DFT results

Task: estimate the PBEsol result for a neutral N interstitial in Ba6RhSb2 (space group P31m) (27-atom cell).
Answer: near-Fermi-level density of states (DOS, window half-width ≈ 0.4 eV) 0.766 states/eV per atom